DFT results

| compound | space group | method | result |
|---|---|---|---|
| hafnium zirconium nitride HfZrN2 | R-3m | r2SCAN | phonon-limited resistivity at 300 K along the most conductive direction (r2SCAN) 17.49 uOhm cm; r2SCAN electrical resistivity anisotropy ratio (max/min) 1.22; r2SCAN electron-phonon resistivity at 77 K in the Ziman approximation 2.21 uOhm cm; r2SCAN phonon-limited TCR at 300 K 0.410 % per K; τ_Drude (300 K, r2SCAN) 4.2 fs; r2SCAN plasma frequency 7.88 eV |
| Y2Ir9B6 | P6/mmm | Eliashberg theory (on r2SCAN's linear response, with PBEsol's spin-orbit correction) | γ (r2SCAN, with SOC correction if any) 8.56 mJ/(mol K²); anisotropic Eliashberg Tc with the r2SCAN functional (incl. SOC correction, if any) 0.0 K; λ 0.25; superconducting transition temperature from isotropic Eliashberg theory 0.0 K; electron–phonon coupling constant times mean square phonon energy (r2SCAN, including any spin–orbit correction) 319 meV²; logarithmic average phonon frequency ω_log in r2SCAN, including any spin-orbit correction 18.8 meV |
| Cs2Li2GeO4 | P-1 | r2SCAN, quasi-harmonic to first order | r2SCAN-calculated average linear thermal expansivity at T = 300 K 18.3 ppm/°C; Grüneisen γ (300 K, r²SCAN) 0.98; r2SCAN thermal pressure coefficient at 300 K 1.92 MPa/K |
| hafnium ruthenium antimonide Hf6RuSb2 | P-62m | r2SCAN | ΔEf -0.55 eV/atom |
| CuPdSbS3 | P212121 | HSE06 | calculated band gap 1.34 eV |
| La2SiO5 | P21/c | r2SCAN | a-axis lattice thermal conductivity at 300 K (r2SCAN, phonon BTE) 3.03 W/m-K; lattice thermal conductivity along the b axis at 300 K (BTE, r2SCAN) 2.63 W/m-K; c-axis phonon thermal conductivity κph at T = 300 K (Boltzmann transport equation, r²SCAN meta-GGA) 3.47 W/m-K; Λ at κ_cum/κL = 0.5 (r2SCAN phonon BTE, 300 K) 32.7 nm; mean κ_lat at 300 K with no phonon–isotope scattering (r2SCAN phonon BTE) 3.10 W/m-K; Γ_4ph/Γ_total of heat-carrying phonons at 300 K (r2SCAN, BTE) 4.9 % |
| Ra2MnZn2As2O2 | I4/mmm | r2SCAN | ΔEf -1.46 eV/atom |
| indium vanadium oxide In2V2O7 | Fd-3m | r2SCAN | volume per atom 10.8 Å³ per atom |
| Pd4Cu intermetallic | I4/m | r2SCAN | ΔEf -0.04 eV/atom |
| Nb6Mo5Pt intermetallic | Immm | PBEsol | ΔEf -0.21 eV/atom |
| chalcopyrite MgSnAs2 | I-42d | r2SCAN+rVV10 | a-axis lattice thermal conductivity at 300 K (r2SCAN, phonon BTE) 12.89 W/m-K; lattice thermal conductivity along the b axis at 300 K (BTE, r2SCAN) 12.89 W/m-K; c-axis phonon thermal conductivity κph at T = 300 K (Boltzmann transport equation, r²SCAN meta-GGA) 13.49 W/m-K; Λ at κ_cum/κL = 0.5 (r2SCAN phonon BTE, 300 K) 280.7 nm; mean κ_lat at 300 K with no phonon–isotope scattering (r2SCAN phonon BTE) 13.35 W/m-K; Γ_4ph/Γ_total of heat-carrying phonons at 300 K (r2SCAN, BTE) 11.0 % |
| strontium magnesium gallium nitride SrMg2Ga2N4 | P4/m | a symmetry test for piezoelectricity | maximum piezoelectric energy-harvesting FOM (e31,f)²/(ε_0ε_r) 0.0 GPa; hydrostatic piezoelectric coefficient dh 0.0 pC/N; maximum shear piezoelectric coefficient 0.0 pC/N; max. thickness-shear k² 0.0 % |